Simulation summary

crystal  space group  system  theory  remark  result
Cu2O(100) with 5.6 bridging OH per nm² (a model of copper's native oxide)  -  reaction O-H* + SiMe2(NMe2)2 → O-SiMe2(NMe2)* + HNMe2 (SiMe2(NMe2)2 = bis(dimethylamino)dimethylsilane), 1.43 nm² cell  optB88-vdW//r2SCAN+rVV10  not checked against measurements  E(adsorbed products) − E(separated reactants) -1.66 eV; energy of the separated products relative to the separated reactants -1.17 eV; desorption energy E_des of the gas-phase product 0.49 eV
copper (Cu)  #225  Ir_Cu at the (111) CTB  RPBE on r2SCAN geometries  not checked against measurements  E_seg at the site nearest the fault plane, negative for binding 0.016 eV; segregation energy at the lowest-energy site near the fault (negative = bound) -0.008 eV
a-MoO3 with 4.1 OH/nm² (Mo native oxide model)  -  tricarbonyl(trimethylenemethane)ruthenium adsorbed on a full inhibitor layer of 3-hexyne (bound by hexyne + H* → C6H11*; 2.7 per nm²), less one molecule per cell,, 1.46 nm² supercell  r2SCAN+rVV10  not checked against measurements; one patch of a glass that a learned potential made  molecular adsorption energy (negative if bound) -0.79 eV
elementary step MoO2Br2* → MoOBr2* + O* on β-Mo2N(001) (Mo/N termination)  -  -  harmonic transition-state theory on RPBE//rev-vdW-DF2  it probably has a faster way to split; further bonds break past the saddle  decadic logarithm of the forward rate coefficient in s⁻¹ at 200 °C -3.4; decadic logarithm of the forward rate coefficient in s⁻¹ at 300 °C -0.4; decadic logarithm of the forward rate coefficient in s⁻¹ at 400 °C 1.7; base-10 logarithm of the per-site reverse rate constant in s⁻¹ at 300 °C and unit coverages 10.4; log10 of the fraction of gas-phase collisions with the surface that lead to reaction at 300 °C 0.0
Hf(NEtMe)4 adsorbed on a free monolayer of h-BN  -  coverage 0.74 per nm², intact  rev-vdW-DF2//r2SCAN+rVV10  not checked against measurements  adsorption energy (negative if bound) -0.70 eV
amorphous Si3N4 surface with 4.3 NH2 nm⁻² and 4.3 NH nm⁻²  -  reaction N-H* + PCl3 → N-PCl2* + HCl, cell footprint 1.16 nm², gas pressure set to 10 Pa  transition-state theory on rev-vdW-DF2//r2SCAN+rVV10  this method missed its lab check on sticking probabilities; its edge-sharing tetrahedra may be unusually reactive; one patch of a glass that a learned potential made; the slab has a lower form  log10 of the reaction probability per impingement at T = 250 °C -0.3
wurtzite AlN with In on 25% of the cation sites, with the dopants filling adjacent basal planes in turn  -  stress-free, Al36In12N48 cell  HSE06  -  static dielectric constant in the c-plane, strain-clamped 8.78; ε_∥(0) for E ∥ c at fixed strain 9.56
one Li atom on a freestanding ML h-BN membrane with a single N-site vacancy (V_N)  -  adsorbed from above, 71-atom sheet supercell  r2SCAN+rVV10  -  HOMO energy referenced to vacuum at the atom-bearing face -3.52 eV; lowest unoccupied eigenvalue aligned to the electrostatic vacuum potential on the atom's side -1.28 eV
clean Si(100)-p(2×2) surface with asymmetric dimers  -  C atom (bonded to 2 H, N and C; one of 2 alike) of intact adsorbed HNEt2, adsorption density 0.85 nm⁻²  PBEsol ΔSCF on r2SCAN+rVV10 geometries  not checked against measurements  core-level C 1s binding-energy shift (relative to C bonded to 2 H, N and C in gaseous HNEt2) 0.11 eV
homogeneous gas reaction in which TaI5 and AlCl3 swap ligands to yield TaClI4 and AlCl2I  -  -  PW6B95-D3(BJ)//ωB97X-D3(BJ)  not checked against measurements  enthalpy change from reactants to products at 298 K -0.4 kJ/mol
electron-attachment-induced fragmentation of vapor-phase AlBr3(C2H4) into AlBr2(C2H4)⁻ and neutral Br  -  -  PBE0-D3(BJ)//ωB97X-D3(BJ)  not checked against measurements  0 K thermochemical threshold energy 1.47 eV
gas-phase dissociation HfMeF3⁺ → HfMeF2 + F⁺  -  -  ωB97M-V//ωB97X-D3(BJ)  not checked against measurements  energy change on dissociation at 0 K 14.52 eV
process e⁻ + Co(SiCl3)(CO)4 → Co(CO)4 + SiCl3⁻ (dissociative attachment, gas phase)  -  -  PBE0-D3(BJ)//ωB97X-D3(BJ)  not checked against measurements; the double hybrid and the other functionals disagree  0 K thermochemical threshold energy -0.35 eV
2×1-reconstructed Ge(100) with SH and H sharing each dimer and no alternation of the SH side along the row  -  reaction S-H* + MoO2Cl2 → S-MoO2Cl* + HCl (first ligand exchange), 1.28 nm² surface cell  r2SCAN+rVV10  -  product-state bond length of the newly formed Mo–S bond 2.28 Å
gas-phase dissociation Zr(OiPr)3⁺ → Zr(OiPr)2⁺ + OiPr  -  -  ωB97M-V//ωB97X-D3(BJ)  not checked against measurements  energy change on dissociation at 0 K 5.16 eV
Hf0.5Zr0.5O2:Ti (6.25 cat%) in the monoclinic P21/c phase  -  Hf15Zr15Ti2O64 SQS supercell, one configuration, matched to the polar phase's (001) plane at -2% biaxial strain, own lowest-energy orientation  r2SCAN  not checked against measurements  shortest cell edge in the pseudocubic setting 4.930 Å; median of the three pseudocubic lattice parameters 5.160 Å; pseudocubic long-axis length 5.357 Å
elementary step BH3* + F* ⟶ BH2* + HF* on F-precovered Mo(110) at 7.1 F per nm²  -  surface cell area 1.12 nm²  harmonic transition-state theory on RPBE//rev-vdW-DF2  the layer rearranges into a higher form than its reference, and a lower one may exist  log10 of the forward rate constant in s⁻¹ at 200 °C, per site at unit coverages 1.0; log10 of the forward rate constant in s⁻¹ at 300 °C, per site at unit coverages 3.3; log10 of the forward rate constant in s⁻¹ at 400 °C, per site at unit coverages 4.9
wurtzite Al0.75Sc0.25N containing 8.33 at.% boron relative to total cations  -  single-domain (0001) epitaxial film, +2% biaxial strain, alloy modeled by one Al32Sc12B4N48 SQS  PBEsol  not checked against measurements  elastic tensor component C11 267 GPa; elastic tensor component C12 122 GPa; elastic tensor component C13 115 GPa; elastic tensor component C33 172 GPa; elastic tensor component C44 105 GPa
glassy InGaZnO4  -  Zn atom (bonded to 4 O; to 5 O without the defect; 2.92 Å from the defect) at interstitial H (charge +1; as a hydroxyl; nearest metals Zn at 2.4 Å, Zn at 2.5 Å, Zn at 2.6 Å, In at 2.7 Å and Zn at 2.9 Å)  LAK on r2SCAN geometries  such values missed their lab check; a learned potential made the glass; includes a lasting rearrangement of the glass  C_Q(⁶⁷Zn) 22.3 MHz
isolated neutral Co–I diatomic system  -  lowest-energy state found, with respect to the isolated atoms  scalar-relativistic Hartree-Fock  not checked against measurements  two-body interaction energy at 2.2 Å separation -0.801 eV
Mn_Al at the Σ5 (210)[001] STGB in L1₂ Al3Sc  -  solute coverage of one atom per 1.12 nm²  RPBE  not checked against measurements  lowest segregation energy, referenced to a substitutional site in bulk Al3Sc (negative values favour segregation) -0.59 eV
a (110) superlattice of perovskite SrTiO3 and BaTiO3  -  1 and 1 cation planes in turn, stress-free, space group Pm, pseudocubic axes a ≤ b  r2SCAN+rVV10  not checked against measurements; the cell is polar, so this may be a frozen ferroelectric's response; omits the quantum motion that keeps real SrTiO3 non-polar  ionic polarization P_ion (nominal charges) 18.2 μC cm⁻²
the gas-phase reaction GeCl2(NMe3) → GeCl2 + NMe3  -  -  a collision-limit estimate on ωB97M-V//PBE0-D3(BJ)  not checked against measurements  log10 k_∞ (s⁻¹), upper bound, 200 °C 6.3; log10 k_∞ (s⁻¹), upper bound, 300 °C 8.4; log10 k_∞ (s⁻¹), upper bound, 400 °C 9.8
a 3-atom Mo cluster on fluorinated α-Al2O3(0001), with 15.3 bridging F per nm²  -  lowest form found, unreacted with the surface  rev-vdW-DF2  the same calculation in r2SCAN+rVV10 missed its lab check; the flat form isn't level  E_b = [n E_adatom/slab − E_cluster/slab − (n − 1) E_slab]/n 2.33 eV; adatom detachment energy (one atom, final state an isolated adatom) 2.57 eV; formation energy per atom relative to the bulk metal 4.29 eV; mean adsorption energy per atom relative to free atoms (positive = exothermic) 2.47 eV